Computed values

Q: What does ωB97X-D3(BJ) give for gaseous Ru(dmpd)2⁺ (doublet, cation of: bis(2,4-dimethylpentadienyl)ruthenium)?
A: The zero-point energy is 8.874 eV.

Q: What does PBEsol ΔSCF on r²SCAN+rVV10 geometries give for an F atom (bonded to Mo, and to 2 Ti of the surface) of intact adsorbed MoF6 on TiSi2(001) (Strukturbericht C54, clean surface) (surface coverage 0.64 nm⁻²) (remark: its lab check passed, but had no case like this; the thin slab distorts; the surface is metastable, as it has a lower form; partly dissociated, with a bond stretched by over 18%; at best metastable, as a reacted form is lower; a bond of the surface opens)?
A: The core-level F 1s binding energy (from the Fermi level, calibrated to one measured line) is 685.38 eV.

Q: What does ωB97X-D3(BJ) give for the gas-phase reaction MoOCl4 + cyclo[CH2SiH2CH2SiH2] → MoO(CH2SiH2CH2SiH2Cl)Cl3 (second reactant: a molecular model of a carbosilane ring of two Si; surface modeled: a low-k organosilicate)?
A: The Mo-Cl distance (reacting bond in the first reactant) is 2.27 Å, the Mo-Cl Mayer bond order (reacting bond in the first reactant) is 1.09, the Hirshfeld charge on the Mo in the first reactant is 0.82 e, the Si-C distance (reacting bond in the second reactant) is 1.89 Å, the Si-C Mayer bond order (reacting bond in the second reactant) is 1.03 and the Hirshfeld charge on the Si at the reaction site in the second reactant is 0.34 e.

Task: estimate the ωB97M-V//r²SCAN+rVV10 result for the reaction [C4H9S]* + Hf(OtBu)4 → OtBu* + [C4H9S]Hf(OtBu)3 (Hf(OtBu)4 = tetrakis(tert-butoxo)hafnium) at a full inhibitor layer of butanethiol (bound by BuSH + OH* → C4H9S* + H2O; 3.3 per nm²), less one molecule per cell, on amorphous HfO2 surface with an OH density of 6.7 nm⁻² (1.19 nm² of surface per supercell) (remark: not checked against measurements; in the adsorbed product the ligand only bridges to the surface; one patch of a glass that a learned potential made).
Answer: reaction energy (from the separated reactants to the adsorbed products) -0.42 eV

Q: What does LAK on r²SCAN geometries give for an O atom (bonded to 3 In and 1 Zn; 2.37 Å from the defect) at an O vacancy holding one H (charge -1; as H on metal; the missing O was bonded to 3 In and 1 Zn; nearest metals In at 1.7 Å, In at 2.3 Å, In at 2.5 Å, In at 2.5 Å and Zn at 3.5 Å) in amorphous oxide of In and Zn in the atomic ratio 1:1 (remark: such values missed their lab check; a learned potential made the glass; it may ionize in a larger cell; metals trap two of the electrons, and in HSE06 such forms are almost never as stable as charge +1)?
A: The quadrupole coupling C_Q of ¹⁷O is -2.49 MHz.

Task: estimate the DD-PBE0 result for amorphous indium zinc oxide (In:Zn = 5:1 in atomic ratio) with interstitial oxygen (where at net charge 0 the defect is a peroxide dumbbell, its two O ends bound to In at 2.11/2.17 Å and 2.12/2.16 Å respectively) (remark: a learned potential made the glass; not checked against measurements, and a related check on crystals missed; a single hole may be bound too weakly; one site in one model; includes a lasting rearrangement of the glass; a lower form of another sort isn't counted).
Answer: transition level below conduction band (0/-1) -0.12 eV, transition level below conduction band (-1/-2) 1.57 eV, transition level above valence band (0/-1) 2.77 eV and transition level above valence band (-1/-2) 1.09 eV

Task: estimate the ωB97M-V//ωB97X-D3(BJ) result for gaseous MoCpCl(CO)3⁺ (cation of: tricarbonylchloro(cyclopentadienyl)molybdenum).
Answer: ground-state spin multiplicity 2

Task: estimate the DD-PBE0 on HSE06 geometries result for a defect pair of a Zn antisite on the Ga site and a Zn antisite on the Ga site (Zn_Ga–Zn_Ga) in ZnGaInO4 in P2/m (Ga and Zn ordered in rows, charge -1, spin 1/2, about Cs symmetry, nucleus: Zn with 4 O at 1.96 to 2.00 Å, 2.0 Å from the atom with the most spin) (remark: the isotropic part lacks core polarization).
Answer: isotropic ⁶⁷Zn hyperfine coupling a -17.4 MHz and axial ⁶⁷Zn hyperfine coupling b (A∥ = a + 2b) -1.27 MHz

Q: What does harmonic transition-state theory on rev-vdW-DF2 give for TaF5* + AlCl3* -> AlCl3F* + TaF4* on Al-terminated Al3Ta (110) (remark: this method missed its lab check on barriers)?
A: The log10 of the forward rate constant in s⁻¹ (200 °C, per site at unit coverages) is 9.6, the log10 of the forward rate constant in s⁻¹ (300 °C, per site at unit coverages) is 10.1, the log10 of the forward rate constant in s⁻¹ (400 °C, per site at unit coverages) is 10.5 and the log10 of the backward rate constant in s⁻¹ (300 °C, per site at unit coverages) is 7.4.

Q: What does PBEsol on r²SCAN+rVV10 geometries give for a slab model of the orthorhombic Pca21 ZrO2 (001) surface (free-standing, 6 cation layers) (polar axis c, 1×2 cell, with 2 × (OH⁻ added on the positive face and H⁺ added on the negative face), doped with 2 N for O and 1 O vacancy per 53 Å² cell, dopants in the outermost cation layer at the polarization's positive face) (remark: not checked against measurements; includes a lasting rearrangement of the host; sensitive to the arrangement of H)?
A: The change on doping in the vacuum-level step (polarization's positive face minus polarization's negative face) is 0.54 eV.

Q: What does RPBE//rev-vdW-DF2 give for the reaction 10 TaN(s) + N2H4(g) → 2 Ta5N6(s) + 2 H2(g) (remark: not checked against measurements)?
A: The electronic reaction energy is -1.18 eV, the reaction free energy with each gas at 1 bar (200 °C) is -2.27 eV, the reaction free energy with each gas at 1 bar (300 °C) is -2.39 eV and the reaction free energy with each gas at 1 bar (400 °C) is -2.51 eV.

Q: What does rev-vdW-DF2//r²SCAN+rVV10 give for bis(ethylcyclopentadienyl)ruthenium adsorbed on a full inhibitor layer of (dimethylamino)trimethylsilane (bound by SiMe3(NMe2) → SiC4H12N* + CH3*; 0.9 per nm²) on bare a-Al2O3 (1.11 nm² of surface per supercell) (remark: not checked against measurements; one patch of a glass that a learned potential made)?
A: The molecular adsorption energy (negative if bound) is -1.12 eV.